Simulation summary

Formula	Symmetry	System	Theory	Remark	Result
Al(CH$_3$CH(CH$_2$)CH$_3$)3Cl* → Al(CH$_3$CH(CH$_2$)CH$_3$)3* + Cl* on the Al/Ni-terminated NiAl(110) surface	-	-	harmonic transition-state theory on r²SCAN+rVV10//rev-vdW-DF2	the same calculation in rev-vdW-DF2 missed its lab check on barriers	log10 k$_{fwd}$ (s⁻¹) at 200 °C 8.0; log10 k$_{fwd}$ (s⁻¹) at 300 °C 9.0; log10 k$_{fwd}$ (s⁻¹) at 400 °C 9.7; log₁₀(k_−1/s⁻¹), reverse step, per site with θ = 1 for each reacting adsorbate, T = 300 °C 6.5
Si(100)-(2×1):H with one H per dimer atom	-	reaction Si-H* + MoCl5 → Si-MoCl4* + HCl, A = 1.18 nm² per cell	HSE06-D3(BJ)//r²SCAN+rVV10	r2SCAN+rVV10 missed its lab check on barriers	barrier height measured from the adsorbed state 0.67 eV; transition-state level, with the zero of energy at the separated reactants -0.33 eV
GaAs(110), with one OH on each top Ga and one H on each top As	-	etch step *Ga + *AsH + HF(g) + HF(g) → *Ga-F + *AsH-H + HF(g) (HF splitting its H-F bond over Ga and AsH, with a second HF as the proton's relay), surface area of 1.35 nm² per cell	r²SCAN+rVV10	not checked against measurements; an adsorbed atom ends beneath the surface; the surface is metastable, as it has a lower form	best-site net reaction energy including product desorption, relative to the separated reactants -0.23 eV
conversion of Rh(acac)(CO) to RhH(acac)Cl(CO) by vapor-phase oxidative addition of HCl	-	acac: acetylacetonate	PBE0-D3(BJ) on a saddle from the learned potential OrbMol-v2	not checked against measurements; DFT didn't confirm this saddle	relative electronic energy of the singlet TS for step 2 of 2 (separated reactants taken as zero) -85.9 kJ mol⁻¹
p(2×2)-O/Ir(111) (0.25 ML, fcc hollow)	-	N atom (in C10H28N5Ta; bonded to 2 C and Ta; N-C 1.32 to 1.47 Å, N-Ta 2.23 Å) of reacted Ta(NMe2)5 (split into C10H28N5Ta (on Ir and O) and 2 × H (on Ir)), adsorbed at an areal density of 0.98/nm²	r²SCAN+rVV10	other products may be lower	height relative to the topmost heavy atom of the surface before adsorption 1.6 Å
P42/mnm phase of SnO$_2$ containing 1.7×10²¹ phosphorus atoms per cm³ in place of 6.25% of its tin atoms	-	periodic dopants in the neutral charge state, lattice vectors of the r2SCAN-relaxed undoped host, spin-orbit effects omitted	r2SCAN meta-GGA	not checked against measurements	shift caused by doping in the lowest of the levels split from the top of the valence band -0.365 eV; VBM spectral weight (lowest split component) 8 %; energy shift upon doping of the second-lowest component of the split valence band maximum 0.142 eV; spectral weight of the second-lowest sublevel of the split valence band edge 86 %
bare Mo(110) slab	-	(diisopropylamino)silane adsorbed on a full inhibitor layer of butanethiol (bound by BuSH → C4H9S* + ½ H2; 5.9 per nm²), 1.54 nm² surface unit cell, gas-phase pressure of 10 Pa	transition-state theory on optB88-vdW//r²SCAN+rVV10	not checked against measurements; with estimated vibrations	log10 of the equilibrium fractional coverage by the intact molecule at 250 °C, ignoring reactions -9.0
Ni at a (10$\bar{1}$2)[1$\bar{2}$10] STGB in hcp Ru	-	number of solute atoms per unit GB area = 1.46 nm⁻²	GGA-PBEsol	the same calculation in r2SCAN missed its lab check	E$_{seg}$ at the most stable site (reference: most stable site in bulk Ru, negative = bound) -0.58 eV
ZrCl$_4$ adsorbed on GaN(0001) with OH on 3/4 of the top Ga atoms and H$_2$O on the remaining 1/4	-	non-dissociative adsorption, θ = 0.95 nm⁻²	RPBE-D3//r²SCAN+rVV10	not checked against measurements; partly dissociated, with a bond stretched by over 18%; the slab has an unscreened polarization field; the surface is metastable, as it has a lower form; at best metastable, as a reacted form is lower in r2SCAN+rVV10	E$_{ads}$ (negative for stable adsorption) -1.22 eV
Hf$_{0.5}$Zr$_{0.5}$O$_2$, tetragonal, S.G. P42/nmc, 6.25% of cation sites occupied by Ge	-	-1% biaxial strain relative to the polar phase's (001) plane, lowest-energy orientation for this phase, one Hf$_{15}$Zr$_{15}$Ge$_2$O$_{64}$ SQS cell	r2SCAN meta-GGA	the same calculation in r2SCAN+rVV10 missed its lab check; the tetragonal cell has distorted in this method	relative energy with respect to the ferroelectric Pca2_1 film 7.2 meV per formula unit
C on Si's site with added H near the interface of HfO2/SiO2 on Si0.75Ge0.25(001) strained to Si	-	d = 3.1 Å into Si$_{0.75}$Ge$_{0.25}$, measured from interface 1 (SiO$_2$ on the upper (001) face of Si$_{0.75}$Ge$_{0.25}$)	HSE06 hybrid DFT	one site in one model	net spin moment, q = -1 0.00 μ_B
the gas-phase reaction Be(OEt)2 → BeH(OEt) + MeCHO	-	-	CCSD(T)//PBE0-D3(BJ)	not checked against measurements	reaction enthalpy ΔH$_r$ at T = 298 K 200.6 kJ mol⁻¹
4H-SiC	P6$_3$mc, No. 186	C–F defect pair (C$_{Si}$–F$_{C}$), minimum-energy configuration at every charge state	HSE06 hybrid DFT	not checked against measurements	Ω$_{rel}$ for q = +2 with E$_F$ at the valence-band maximum -3.8 Å^3; relaxation volume for q = +2, E$_F$ at the CBM -3.0 Å^3; dΔE_f/dε for (001) in-plane biaxial strain (positive in tension), q = +2, ε$_F$ = 0 at the VBM -6 meV/%; minimum ∂E$_{form}$/∂ε over orientations, uniaxial tension along [100] with lateral relaxation, charge state +2, Fermi level at E$_v$ -57 meV/%; strain coefficient of the formation energy (tension positive) for uniaxial loading along [100] with free lateral relaxation, most positive over orientations, charge +2, Fermi level at E$_V$ 106 meV/%
the reaction Cu(hfac)(cod)* + H* → Cu(cod)* + Hhfac* on Al-terminated θ-CuAl2(001)	-	Hhfac: hexafluoroacetylacetone (enol), cod: 1,5-cyclooctadiene, hfac: hexafluoroacetylacetonate	optB88-vdW//rev-vdW-DF2	the same calculation in rev-vdW-DF2 missed its lab check; a bond is so stretched that an adsorbate may be little more than its pieces; the barrier may be far too high, as the path may not begin at the reactant's lowest pose; only an estimate, as no saddle converged	activation energy E$_a$ (reference: reactants adsorbed separately) 0.95 eV
the gas-phase reaction [Sc(tBu)3]2 → 2 Sc(tBu)3	-	-	a collision-limit estimate on r²SCAN-D4//PBE0-D3(BJ)	not checked against measurements; the functionals disagree widely; a species has a lower, rearranged form	common logarithm of an upper bound on the high-pressure-limit rate constant in s⁻¹ at 200 °C 12.9
amorphous oxide with a metal composition of In:Ga:Zn = 1:1:2	-	Zn atom (bonded to 4 O at 1.90 to 2.26 Å), pristine, quenched model 4	r2SCAN meta-GGA	such values missed their lab check; a learned potential made the glass	C_Q (e²qQ/h) of ⁶⁷Zn 37.4 MHz; asymmetry parameter of the nuclear quadrupole interaction 0.81
the aqueous cleavage of the Ga-N bond of [Ga(OH)3-NH2]⁻ (a cluster model of GaN in an alkali) by F⁻	-	3 further explicit waters, etchant at 1 mol/L, an alternative to the lowest path found, a path on which the metal first binds the new group	ωB97M-V/C-PCM//B3LYP-D4	this method missed its lab check; continuum solvation is poor at so high a charge; the metal has fewer neighbors than in many solids, so may react far more easily than its film; the metal may hold too few waters; ωB97M-V's barriers on metals are below measured ones	overall free-energy barrier ΔG‡ (25 °C, largest climb from the reactants or any earlier minimum) 49.8 kJ mol⁻¹
gas-phase reaction CF$_3$I⁻ → CF$_3$⁻ + I	-	-	ωB97M-V//ωB97X-D3(BJ)	not checked against measurements	ΔE of dissociation at 0 K 1.62 eV
monoclinic ZrO$_2$	P2$_1$/c, No. 14	Cl atom occupying an O lattice site (Cl$_{O}$), charge 0, spin 1/2, on the O site with 3 Zr at a mean 2.09 Å, about C1 symmetry, nucleus: Zr with 7 O at 2.06 to 2.30 Å, 3.3 Å from the atom with the most spin	r²SCAN on HSE06 geometries	-	site spin magnetisation (Voronoi-cell integration) 0.023 electrons
β-Si3N4(0001) with 6.0 NH2 and 6.0 NH per nm²	-	C atom (in C10H14IrO4; bonded to H and 2 C; one of 2 alike) of the adsorbed product of the step N-H* + Ir(acac)3 → N-Ir(acac)2* + Hacac, coverage 0.67 per nm²	r²SCAN on r²SCAN+rVV10 geometries	the product may have lower forms	Q$_{Bader}$ of C (ground state) 0.07 e; full span of initial-state C 1s XPS shifts within the set of like atoms (highest − lowest) 0.12 eV
O vacancy near the interface of monoclinic HfO$_2$(001) on amorphous SiO$_2$	-	site in the amorphous SiO$_2$ film, 6.2 Å off interface 2, CN = 2 (Si)	HISS	one site in one model; includes a wider rearrangement of the stack; not converged with the cell's size; the same calculation in HSE06 missed its lab check	thermodynamic transition level ε(+2/0) referenced to the valence band maximum of monoclinic HfO$_2$ 3.35 eV
β-Ga$_2$O$_3$	C2/m, No. 12	Ge–H defect pair (Ge$_{Ga}$–H$_{i}$), minimum-energy configuration at every charge state	DD-r²SCAN	the pair may not be bound; not checked against measurements	(+2/0) CTL above the VBM 4.51 eV; shift per unit pressure of the (+2/0) defect level measured from the valence band edge, E$_T$ − E$_V$ 5 meV/GPa; pressure dependence of the (+2/0) level depth below E$_C$, d(E$_C$ − E$_T$)/dP 40 meV/GPa
Ge-doped polar orthorhombic (Pca2_1) Hf$_{0.5}$Zr$_{0.5}$O$_2$ with Ge on 6.25% of the cation sites and uncompensated vacancies on 3.12% of the O sites	-	unstressed, one Hf$_{15}$Zr$_{15}$Ge$_2$O$_{62}$ special quasi-random structure, single-domain, long axis labelled 1, positive 3 along the polarization relative to the fluorite parent phase	DFT-LDA	not checked against measurements	elastic constant C$_{11}$ 322 GPa; elastic constant C$_{22}$ 331 GPa; elastic constant C$_{33}$ 307 GPa; elastic constant C$_{23}$ 90 GPa; elastic constant C$_{13}$ 72 GPa; elastic constant C$_{12}$ 109 GPa
orthorhombic CaAu	Cmcm, No. 63	r2SCAN-relaxed structure, a < c < b	r²SCAN+SOC + Boltzmann transport with a constant mean free path	the same calculation in r2SCAN missed its lab check; a component's sign depends on the scattering that is assumed	weak-field ordinary Hall coefficient at 295 K with the magnetic field along the a axis 0.042 ×10⁻¹⁰ m³/C; weak-field ordinary Hall coefficient at 295 K with the magnetic field along the b axis 0.353 ×10⁻¹⁰ m³/C; low-field ordinary Hall coefficient R$_H$ at 295 K for B ∥ c -1.28 ×10⁻¹⁰ m³/C; directionally averaged low-field Hall coefficient R$_0$ at T = 295 K -0.295 ×10⁻¹⁰ m³/C
wurtzite Al0.75Sc0.25N with B on 12.5% of the cation sites	-	stress-free, one quasi-random Al30Sc12B6N48 cell, single domain	DFT-LDA	the same calculation in r2SCAN+rVV10 missed its lab check	d33 26.9 pm/V; d31 -9.3 pm/V; d15 -2.1 pm/V; d33,f piezo coefficient of a clamped thin film (c-axis direction) 15.20 pm/V
cubic VRh$_3$	Pm$\bar{3}$m, No. 221	(001) single crystal, in-plane transport perpendicular to [100], fully diffuse surface scattering (p = 0)	r²SCAN + a Boltzmann size-effect model	not checked against measurements; its bulk resistivity comes from a calculation that missed its lab check	line resistivity at 295 K (5 nm CD, aspect ratio 1) 31.1 μΩ cm; line resistivity at 295 K (10 nm CD, aspect ratio 1) 20.5 μΩ cm; line resistivity at 295 K (20 nm CD, aspect ratio 1) 15.2 μΩ cm
hydrogen interstitial close to the amorphous HfO$_2$/amorphous Al$_2$O$_3$ interface	-	4.5 Å from interface 2 in a-HfO$_2$, bonded to 1 O for q = +1 and to 2 Hf for q = -1	HSE06 hybrid DFT	one site in one model; a metastable level; the H stays a proton, with its electrons on the stack's own atoms; this method missed its lab check	+1/0 trap level above the valence band edge of amorphous HfO$_2$ 4.79 eV; (+1/0) charge transition level below the CBM of amorphous HfO$_2$ 0.77 eV; +1/0 trap level above the valence band edge of amorphous Al$_2$O$_3$ 4.53 eV; (+1/0) charge transition level below the CBM of amorphous Al$_2$O$_3$ 0.91 eV
gas-phase reaction Ru(mmp)2 → Ru(mmp) + mmp	-	mmp: 1-methoxy-2-methyl-2-propoxo	PBE0-D3(BJ)	not checked against measurements	bond dissociation enthalpy (BDE) at 298 K 423.8 kJ mol⁻¹; entropy change of the reaction at 298 K and 1 bar 241 J/(mol K)
H2O/2OH defect from one additional water molecule in reduced-density a-InGaZnO$_4$ (5.24 g/cm³)	-	at a site beside a void where it rests at charge 0 as two hydroxyls, with O bonded to In at 2.06 Å, In at 2.09 Å, and O bonded to Zn at 2.02 Å, In at 2.33 Å, In at 2.38 Å, Fermi level at the conduction band minimum, against water vapour	HISS	a learned potential made the glass; not checked against measurements, and a related check on crystals missed; without dispersion; one site in one model	formation energy at charge 0 -0.86 eV
amorphous In-Ga-Zn oxide (In:Ga:Zn = 10:1:1)	-	O atom (bonded to 3 In; 3.03 Å from the defect) at an O vacancy (charge +2; the missing O was bonded to 3 In and 1 Zn; nearest metals Zn at 2.1 Å, In at 2.2 Å, In at 2.3 Å, In at 2.3 Å and Ga at 3.4 Å)	HSE06 on r²SCAN geometries	such values missed their lab check; a learned potential made the glass	¹⁷O C_Q 5.89 MHz
Zr atom adsorbed on Si-terminated C49-ZrSi$_2$(021)	-	non-reconstructed surface	RPBE	the same calculation in r2SCAN missed its lab check on pure metals' adatoms; a lower form of the defect may exist; uses lower magnetic states in which it wasn't relaxed; another, rearranged cut of this plane is lower; this ideal face wouldn't be stable in equilibrium	activation energy for migration along [100] 1.29 eV; total activation energy of diffusion (E$_{form}$ + E$_{mig}$) in the [100] direction, stoichiometric crystal at 300 °C 3.09 eV
Hf$_{0.5}$Zr$_{0.5}$O$_2$ in the tetragonal P42/nmc phase with 12.5% gallium and 12.5% niobium substitution on the cation sublattice	-	relaxed lattice parameters and positions (zero stress), one Hf$_{12}$Zr$_{12}$Ga$_4$Nb$_4$O$_{64}$ SQS, no configurational averaging	r2SCAN meta-GGA	the same calculation in r2SCAN+rVV10 missed its lab check; the tetragonal cell is distorted, and is tetragonal only on average	total energy difference with respect to the polar Pca2_1 polymorph -16.7 meV per formula unit